Computed values

Task: estimate the scalar-relativistic r2SCAN result for an isolated system of one neutral xenon atom and one neutral rhenium atom (lowest-lying state found, classical elastic scattering, repulsive part of the interaction, vs. relative kinetic energy) (remark: not checked against measurements).
Answer: diffusion cross-section Q⁽¹⁾ at E = 100 eV 5.92 Å², diffusion cross-section Q⁽¹⁾ at E = 300 eV 3.82 Å², diffusion cross-section Q⁽¹⁾ at E = 1000 eV 2.18 Å² and diffusion cross-section Q⁽¹⁾ at E = 3000 eV 1.23 Å²

Task: estimate the ωB97M-V//ωB97X-D3(BJ) result for gaseous GeH(thf) (name: hydrido(tetrahydrofuran)germanium) (remark: not checked against measurements).
Answer: EA_ad (anion is a loosely bound fragment complex) 0.70 eV

Q: What does RPBE//rev-vdW-DF2 give for the splitting of adsorbed BO into boron and oxygen adatoms on the ruthenium/silicon-terminated (110) face of RuSi with the CsCl crystal structure (remark: the surface itself rearranges)?
A: The activation energy from the adsorbed reactant is 2.62 eV.

Q: What does r2SCAN+rVV10 give for a freestanding HfO₂ membrane with (110) faces and 8 cation layers, derived from the monoclinic P21/c polymorph (1-by-2 cell, both faces clean) (remark: this method missed its lab check)?
A: The (d_1,2 − d_bulk)/d_bulk for cation planes numbered from the surface (mean over both sides of the slab) is -16.5 %, the (d_2,3 − d_bulk)/d_bulk for cation planes numbered from the surface (mean over both sides of the slab) is 7.3 %, the (d_3,4 − d_bulk)/d_bulk for cation planes numbered from the surface (mean over both sides of the slab) is -5.1 % and the (d_4,5 − d_bulk)/d_bulk for cation planes numbered from the surface (mean over both sides of the slab) is 2.9 %.

Q: What does r²SCAN give for carbon at the coincidence-site-lattice interface between copper (111) and tantalum-terminated rock-salt TaN(111) (1 solute per 0.72 nm², 13:9 surface unit cell match, twist angle 13.9°, TaN strain -2.3% and -2.3%) (remark: not checked against measurements; an idealized interface, with no sites tried inside the TaN; the partner has distorted)?
A: The min E_seg vs. interstitial solute in bulk Cu (E_seg < 0: segregation favored) is -2.07 eV.

Task: estimate the a collision-limit estimate on ωB97M-V//PBE0-D3(BJ) with Lindemann falloff result for the gas-phase reaction CF2CO → CF2 + CO (remark: not checked against measurements).
Answer: log k upper limit (base 10, k in s⁻¹) at 300 °C and 100 Pa N₂ 6.9

Q: What does r2SCAN-D4/SMD//B3LYP-D4 give for the aqueous cleavage of the Si-Si bond of SiH2(SiH3)-SiH3 (a cluster model of silicon) by F⁻ (3 further explicit waters, etchant at 1 mol/L, associative path) (remark: this method missed its lab check; rough, as its top isn't a saddle)?
A: The ΔG‡(25 °C, largest rise from reactants or any earlier minimum) is 103.8 kJ/mol and the decadic logarithm of the Eyring–Polanyi rate per bond in s⁻¹ at 25 °C with etchant at 1 mol dm⁻³ is -5.4.

Task: estimate the transition-state theory on optB88-vdW//r2SCAN+rVV10 result for the reaction O-H* + HfCp2Cl2 → O-Hf(C5H5)Cl2* + CpH (HfCp2Cl2 = dichlorobis(cyclopentadienyl)hafnium) at a full inhibitor layer of bis(dimethylamino)dimethylsilane (bound by SiMe2(NMe2)2 + H* → SiC4H12N* + C2H7N; 2.1 per nm²), less one molecule per cell, on amorphous SiO₂ film surface with an areal OH density of 4.1/nm² (1.45 nm² surface unit cell, gas-phase pressure of 10 Pa) (remark: not checked against measurements; one patch of a glass that a learned potential made; the reference layer relaxed to a lower form; the slab has a lower form; with estimated vibrations).
Answer: log10(k/s⁻¹) from the adsorbed state at 250 °C -0.5

Task: estimate the HSE result for an interstitial N atom in wurtzite cadmium sulfide (#186).
Answer: shortest N–S separation, defect charge +2 1.68 Å, shortest N–S separation, defect charge +1 1.57 Å, shortest N–S separation, defect charge 0 1.65 Å and shortest N–S separation, defect charge -1 1.73 Å

Q: What does HSE give for Sc on Ce's site in ceria (CeO2) (Fm-3m) (remark: this charge state isn't settled)?
A: The shortest Sc–O separation, defect charge +3 is 2.07 Å and the Δr(Sc) from the lattice site, q = +3 is 0.44 Å.

Q: What does harmonic transition-state theory on RPBE//rev-vdW-DF2 give for RuCl(CO)₃* dissociation into RuCl(CO)₂* and CO* on Ru(0001) (remark: an earlier saddle may be higher)?
A: The log10 kf(200 °C) in s⁻¹ is 11.3, the log10 kf(300 °C) in s⁻¹ is 11.8, the log10 kf(400 °C) in s⁻¹ is 12.2 and the log10 kb (s⁻¹ per site, unit coverages) at 300 °C is 9.7.

Task: estimate the r2SCAN on r2SCAN+rVV10 geometries result for an O atom (bonded to H and C, and to W of the surface) of intact adsorbed EtOH on bare W(110) surface (coverage 0.88 × 10¹⁴ cm⁻²).
Answer: Q_Bader of O (ground state) -1.25 e, Bader charge on O in the core-hole state, including the charge of the hole -0.88 e and extra electrons in the adsorbate's Bader volumes with the core hole relative to the ground state (overestimate of charge transfer) 0.45

Q: What does HSE give for CsCl-type InRh (#221) (cell and coordinates from the r²SCAN meta-GGA) (remark: the lattice has imaginary phonons at 295 K in one or more functionals)?
A: The product of bulk resistivity and electron mean free path, ρ₀λ, for constant mean free path is 15.5 ×10⁻¹⁶ Ω m².

Q: What does rev-vdW-DF2 give for the band of the antisymmetric N-H stretch of NH2 bonded to Si (one mode per cell) at the reacting site after the step N-H* + SiMe3(NMe2) → N-SiMe3* + HNMe2 on Si(100)-(2×1) surface made up of H–Si–Si–NH₂ dimers with all NH₂ groups on one side of the row (cell area 1.2 nm²) (remark: not checked against measurements; the product may have lower forms)?
A: The IR band intensity per simulation cell (electric field along the surface normal) is 2.5 km/mol.

Q: What does scalar-relativistic MP2 give for an isolated system of one neutral potassium atom and one neutral rhenium atom (lowest-energy spin-unrestricted solution found) (remark: unlike r2SCAN's)?
A: The number of unpaired electrons (nα − nβ) at r = 1.5 Å is 2, the number of unpaired electrons (nα − nβ) at r = 1.6 Å is 2 and the number of unpaired electrons (nα − nβ) at r = 1.8 Å is 2.

Task: estimate the rev-vdW-DF2//r2SCAN+rVV10 result for HfCl4 adsorbed on model Ru native oxide: disordered RuO₂ overlayer on Ru(0001), 3.8 OH per nm² (1.57 nm² supercell) (remark: not checked against measurements; includes a change of the surface's moments; its electronic state is in doubt; one patch of a glass that a learned potential made).
Answer: adsorption energy of the intact molecule, negative when bound -1.64 eV

Task: estimate the HSE06 on r2SCAN geometries result for a Zn atom (bonded to 4 O; 3.32 Å from the defect) at an O vacancy holding one H (charge +1; as H on metal; the missing O was bonded to 1 In and 3 Zn; nearest metals Zn at 1.9 Å, Zn at 2.0 Å, In at 2.0 Å, Zn at 2.8 Å and Zn at 3.3 Å) in a-InGaZnO₄ (remark: such values missed their lab check; a learned potential made the glass; includes a lasting rearrangement of the glass).
Answer: nuclear quadrupole coupling constant C_Q of ⁶⁷Zn 29.6 MHz

Task: estimate the PBE0-D3(BJ) result for gaseous MgCp2(PMe3).
Answer: permanent dipole moment 4.94 D, HOMO eigenvalue -5.72 eV, theoretical E_LUMO − E_HOMO 5.26 eV, ZPVE 738.4 kJ/mol, absolute entropy at 298 K (standard state) 560 J/(mol K) and harmonic vibrational frequency of the most intense IR band 780 cm⁻¹

Task: estimate the PBE0-D3(BJ) result for the gas-phase reaction YCp3(SMe2) → YCp3 + Me2S.
Answer: initial-state Y-S bond length for the ligand that is lost 2.901 Å, summed Wiberg-Mayer bond order to the departing ligand 0.38, relaxed force constant of the cleaved bond, before cleavage 45 N/m, net Bader charge on the leaving group in the reactant 0.04 e and non-ZPE-corrected dissociation energy to fragments in their unrelaxed geometries 85 kJ/mol

Q: What does harmonic transition-state theory on rev-vdW-DF2 give for the SiCH₃* + H* → CH₄* + Si* step on the Si-terminated (112) facet of tetragonal WSi₂ (remark: this method missed its lab check on barriers)?
A: The log10 of the site-normalized forward rate constant in s⁻¹ at unit coverages, 200 °C is -9.8, the log10 of the site-normalized forward rate constant in s⁻¹ at unit coverages, 300 °C is -5.7, the log10 of the site-normalized forward rate constant in s⁻¹ at unit coverages, 400 °C is -2.8 and the log10 kb (s⁻¹ per site, unit coverages) at 300 °C is -4.5.

Task: estimate the RPBE//r2SCAN+rVV10 result for the reaction NH2(surface) + 1/2 F2(g) → F(surface) + 1/2 N2(g) + H2(g) on rearranged form of amorphous Si3N4 with NH2 and NH, after replacing 0.9 NH2 per nm² by F (1.16 nm² cell) (remark: not checked against measurements; its edge-sharing tetrahedra may be unusually reactive; one patch of a glass that a learned potential made).
Answer: avg. reaction energy, zero to current coverage -3.10 eV

Q: What does r2SCAN with HSE06 band edges give for an interstitial W atom in ordered Ge₀.₂₅Si₀.₇₅ (#115) (ordered alloy) (remark: a lower state may be missing; a further charge may be stable; this method missed its lab check)?
A: The sole stable charge state is 0.00 e.

Q: What does DD-PBE0 on HSE06 geometries give for a Ge monovacancy in argutite (germanium dioxide) (S = 1 center with charge -2, pseudo-Ci symmetry)?
A: The total spin-up minus spin-down population of the Ge atoms is -0.04 electrons and the total spin-up minus spin-down population of the O atoms is 2.04 electrons.

Q: What does r²SCAN give for O interstitial in amorphous In-Ga-O (In:Ga = 3:1) (net defect charge -1, oxygen forming bonds of 1.96 and 2.00 Å to gallium and 2.17 Å to indium) (remark: a learned potential made the glass)?
A: The net atomic charge of that O from Bader analysis is -0.95 e.

Q: What does HSE06 on r2SCAN geometries give for an In atom (bonded to 5 O at 2.08 to 2.28 Å) in amorphous In-Ga-Zn oxide (In:Ga:Zn = 2:1:1) (defect-free, quenched sample 1) (remark: such values missed their lab check, which had only other elements; a learned potential made the glass; the sign means little, as η is near 1)?
A: The nuclear quadrupole interaction constant C_Q(¹¹⁵In) is 150 MHz.

Task: estimate the r2SCAN+rVV10//rev-vdW-DF2 result for the elementary step Ta(C₂H₅)Br₄(ads) + H(ads) → TaBr₄(ads) + C₂H₆(ads) on the Al-terminated (110) surface of Al₃Ta (remark: this method puts whole depositions too far uphill).
Answer: ΔrE for separately adsorbed species -1.44 eV

Task: estimate the harmonic transition-state theory on optB88-vdW//rev-vdW-DF2 result for IrF₆_ads + BH₂_ads → IrF₅_ads + BH₂F_ads over Ir(111) (remark: the same calculation in rev-vdW-DF2 missed its lab check on barriers; a reactant or product has no intact minimum; further bonds break past the saddle).
Answer: log10 of the site-normalized forward rate constant in s⁻¹ at unit coverages, 200 °C 8.5, log10 of the site-normalized forward rate constant in s⁻¹ at unit coverages, 300 °C 9.2 and log10 of the site-normalized forward rate constant in s⁻¹ at unit coverages, 400 °C 9.7

Q: What does RPBE//rev-vdW-DF2 give for the reaction Ir(EtCp)(cod)* → Ir(cyclo[C(CHCH3)CHCHCHCH])(cod)* + H* on Al/Ir-terminated IrAl(110) (cod: 1,5-cyclooctadiene) (remark: the reactant is unbound in this method, so this means little)?
A: The activation energy from the adsorbed reactant is 0.92 eV.

Q: What does HSE give for C on the O site complexed with C on the O site in beta-gallium oxide (ground-state structure at each charge state q) (remark: not checked against measurements)?
A: The ΔEf (q = +2, EF = E_VBM) at a hydrostatic volume change ΔV/V0 = -1.5% is 152 meV, the ΔEf (q = +2, EF = E_VBM) at a hydrostatic volume change ΔV/V0 = +1.5% is -156 meV, the formation enthalpy change of the defect in charge state +2 with -2% equibiaxial strain in the (001) plane, Fermi energy at the valence-band edge is 127 meV, the formation enthalpy change of the defect in charge state +2 with +2% equibiaxial strain in the (001) plane, Fermi energy at the valence-band edge is 74 meV, the change in defect formation energy at -1% strain under uniaxial stress along [100], charge state +2, Fermi level at the VBM is -58 meV and the change in defect formation energy at +1% strain under uniaxial stress along [100], charge state +2, Fermi level at the VBM is 61 meV.

Task: estimate the r2SCAN-D4//PBE0-D3(BJ) result for the gas-phase reaction GaCl3(py) → GaCl3 + pyridine (py: pyridine) (remark: this method missed its lab check).
Answer: BDE at 298 K 144.9 kJ/mol

Task: estimate the CCSD(T)//ωB97X-D3(BJ) result for the gas-phase electron–FeH(CO)₂ collision process yielding the Fe(CO)₂⁺ fragment ion, a neutral H atom and 2 free electrons (remark: not checked against measurements; a ground state's spin is unsure).
Answer: thermodynamic threshold (T = 0 K) 8.87 eV

Task: estimate the r²SCAN result for Cu on Al's site in alpha-Al2O3 (R-3c).
Answer: QTAIM charge of the Cu atom with the defect in the +2 charge state 1.52 e, QTAIM charge of the Cu atom with the defect in the +1 charge state 1.49 e, QTAIM charge of the Cu atom with the defect in the 0 charge state 1.47 e, QTAIM charge of the Cu atom with the defect in the -1 charge state 1.23 e and QTAIM charge of the Cu atom with the defect in the -2 charge state 0.68 e